We ran rev-vdW-DF2//r2SCAN+rVV10 on the reaction (O)2AlCl* + H2O → (O)2Al(OH)* + HCl (co-reactant's ligand exchange; following O-H* + AlCl3 → O-AlCl2* + HCl and then O-H* + O-AlCl2* → (O)2AlCl* + HCl; the grafted Al is bonded to two O and one OH of the surface) on OH-functionalized amorphous SiO2 (4.1 groups/nm²) (lateral cell size 1.45 nm²) (remark: not checked against measurements; includes a rearrangement of the surface; one patch of a glass that a learned potential made) and found that its reactant E_ad (negative for exothermic adsorption) is -1.28 eV.

When the reaction SiF4(g) → SiF3* + F* (dissociative adsorption) at the two atoms of one dimer (bare Si and bare Si) on otherwise H-covered 3C-SiC(001)-2×1 (1.52 nm² cell) is calculated with RPBE//r2SCAN+rVV10 (remark: not checked against measurements), the pre-reaction adsorption energy, negative when bound is 0.16 eV and the product energy referenced to the separated reactants is -1.94 eV.

When the ligand transfer F* + TiCl4 → Cl* + TiFCl3, which hands Cl to a top Al atom (originally bonded to 2 O and 2 F; already with 2 Cl in place of as many F) on fluorinated α-Al2O3(0001), with 10.2 F per nm² (1.37 nm² cell) is calculated with r2SCAN+rVV10 (remark: not checked against measurements; the starting surface has a lower form), the binding energy of the reactant on the surface before reaction (negative if bound) is -0.85 eV.

When the etch step (*Si)(*SiH)2SiI + HI(g) → (*SiH)2SiI2 + *SiH (HI breaking the Si-Si back bond) on H-covered Si(110) with one adatom bound to each topmost Si (1.25 nm² slab model) is calculated with r2SCAN+rVV10 (remark: not checked against measurements), the initial-state adsorption energy E_ad (negative for binding) is -0.20 eV and the relative energy of the product (separated reactants = 0) is -0.30 eV.